formula	symmetry	system	theory	ratio of coherences' conductivity κC to total lattice thermal conductivity at 300 K (Boltzmann equation, machine-learned force field) [%]	τ_4ph⁻¹/τ_tot⁻¹ for heat-carrying phonons at T = 300 K (machine-learned potential, Boltzmann equation) [%]	phonon mean free path at which the normalized cumulative κL reaches 0.5 (BTE with an MLFF, T = 300 K) [nm]	BTE-calculated a-axis lattice thermal conductivity κL at T = 300 K using a machine learning potential (MLP) [W m-1 K-1]	b-axis lattice thermal conductivity at 300 K (machine-learned interatomic potential, phonon BTE) [W m-1 K-1]	phonon thermal conductivity along the c axis at 300 K from the BTE with an ML potential [W m-1 K-1]	experimental value
SrGeTeO6	P312	temperature: 300	Boltzmann equation in PET-MAD, on a structure that the potential relaxed and DFT didn't	2.00	4.0	32.8	11.47	11.47	5.46	-
ZrO2	P21/c	temperature: 300	Boltzmann equation in PET-MAD, on a structure that the potential relaxed and DFT didn't	4.89	3.9	21.4	9.65	10.99	9.24	thermal conductivity = 7.1 W/(m K) (monoclinic, ceramic, 298 K)
CaS	F-43m	temperature: 300	Boltzmann equation in PET-MAD, on a structure that the potential relaxed and DFT didn't	0.65	9.7	41.4	22.18	22.18	22.18	-
calcite-type AlBO3	R-3c	temperature: 300	Boltzmann equation in PET-MAD, on a structure that the potential relaxed and DFT didn't	1.26	3.5	36.4	41.03	41.03	39.70	-
NaGeHP2O8	Pc	temperature: 300	Boltzmann equation in PET-MAD, on a structure that the potential relaxed and DFT didn't	12.00	12.0	22.4	5.33	2.85	3.56	-
CuPt-ordered Ga0.5Al0.5As	R3m	temperature: 300	Boltzmann equation in PET-MAD, on a structure that the potential relaxed and DFT didn't	0.19	11.2	183.7	42.47	42.47	35.25	Ga0.5Al0.5As (alloy, F-43m): thermal conductivity = 11 W/(m K) (alloy)
Sr6GaN5	P63/mcm	temperature: 300	Boltzmann equation in PET-MAD, on a structure that the potential relaxed and DFT didn't	9.86	9.4	24.3	3.12	3.12	3.44	-
CaMg3GeN4	I41/a	temperature: 300	Boltzmann equation in PET-MAD, on a structure that the potential relaxed and DFT didn't	20.98	5.8	35.2	4.30	4.30	3.82	-